Calculated properties

BaSi6 (Im-3m)
functional: r2SCAN meta-GGA
volume-normalized absorption cross section of a small nanosphere in water (400–700 nm): 6.7 μm²/μm³
volume-normalized absorption cross section of a small nanosphere in water (700–1350 nm): 11 μm²/μm³

Pd4CuGaAs (P4/mmm, tetragonal)
functional: r2SCAN meta-GGA
volume-normalized absorption cross section of a small nanosphere in water (400–700 nm): 19 μm²/μm³
volume-normalized absorption cross section of a small nanosphere in water (700–1350 nm): 5.5 μm²/μm³

Y2SnGe (P21/m)
functional: r2SCAN meta-GGA
volume-normalized absorption cross section of a small nanosphere in water (400–700 nm): 12 μm²/μm³
volume-normalized absorption cross section of a small nanosphere in water (700–1350 nm): 7.7 μm²/μm³

TaPd14Cu (P4/mmm, tetragonal)
functional: r2SCAN meta-GGA
volume-normalized absorption cross section of a small nanosphere in water (400–700 nm): 14 μm²/μm³
volume-normalized absorption cross section of a small nanosphere in water (700–1350 nm): 3.3 μm²/μm³

CaPd2P (Cmcm)
functional: r2SCAN meta-GGA
volume-normalized absorption cross section of a small nanosphere in water (400–700 nm): 22 μm²/μm³
volume-normalized absorption cross section of a small nanosphere in water (700–1350 nm): 7.8 μm²/μm³

SbTeSe (C2/m)
functional: r²SCAN+rVV10
volume-normalized absorption cross section of a small nanosphere in water (400–700 nm): 6.9 μm²/μm³
volume-normalized absorption cross section of a small nanosphere in water (700–1350 nm): 2.3 μm²/μm³

Y3Mg11 (Immm, orthorhombic)
functional: r2SCAN meta-GGA
volume-normalized absorption cross section of a small nanosphere in water (400–700 nm): 19 μm²/μm³
volume-normalized absorption cross section of a small nanosphere in water (700–1350 nm): 5.9 μm²/μm³

Y3CuGa2Al3 (P-62m, hexagonal)
functional: r2SCAN meta-GGA
volume-normalized absorption cross section of a small nanosphere in water (400–700 nm): 14 μm²/μm³
volume-normalized absorption cross section of a small nanosphere in water (700–1350 nm): 4.9 μm²/μm³

Nb3Au2 (I4/mmm)
functional: r2SCAN meta-GGA
volume-normalized absorption cross section of a small nanosphere in water (400–700 nm): 14 μm²/μm³
volume-normalized absorption cross section of a small nanosphere in water (700–1350 nm): 4.2 μm²/μm³

VCr3Mn4 (Pmmm)
functional: r2SCAN meta-GGA
volume-normalized absorption cross section of a small nanosphere in water (400–700 nm): 12 μm²/μm³
volume-normalized absorption cross section of a small nanosphere in water (700–1350 nm): 7.4 μm²/μm³

ZnGa (C2/m, monoclinic)
functional: r2SCAN meta-GGA
volume-normalized absorption cross section of a small nanosphere in water (400–700 nm): 4.8 μm²/μm³
volume-normalized absorption cross section of a small nanosphere in water (700–1350 nm): 1.8 μm²/μm³

Cu9Ag (Pmmm)
functional: r2SCAN meta-GGA
volume-normalized absorption cross section of a small nanosphere in water (400–700 nm): 29 μm²/μm³
volume-normalized absorption cross section of a small nanosphere in water (700–1350 nm): 1.2 μm²/μm³